Simulation summary

Q: What does HSE06@PBE give for rhombohedral sodium niobate (R3c)?
A: The computed band-gap energy is 4.6 eV.
Experiment gives NaNbO3 (Pbcm) a band gap of 3.4 eV (photoconductivity).

Q: What does PBE0@PBE give for a nanosheet of ordered Mo$_{0.25}$W$_{0.75}$STe?
A: The computed band-gap energy is 2.3 eV.

Q: What does HSE06@PBE give for sodium lanthanum oxide (R-3m)?
A: The computed band-gap energy is 5.5 eV.

Q: What does GGA-PBEsol give for ordered Sn$_{0.5}$Si$_2$Ge$_{1.5}$C (Cm)?
A: The computed band-gap energy is 0.0 eV.

Q: What does HSE06@PBE give for the (010) Al3 As1 P2 surface (Imm2) (11.8 Å thick)?
A: The computed band-gap energy is 1.8 eV.

Task: estimate the HSE03 result for a sheet of W2S3Te (Pmc21) (1 layer).
Answer: computed band-gap energy 2.0 eV

Task: estimate the GGA-PBE result for the (010) ordered Ge$_{0.25}$Si$_{0.75}$ surface (P2$_1$/m) (film thickness: 7.8 Å, termination: H).
Answer: computed band-gap energy 1.7 eV

Q: What does r²SCAN give for aluminum arsenide?
A: The computed band-gap energy is 1.8 eV.
As measured, AlAs (F-43m) has a band gap of 2.16 eV (298 K).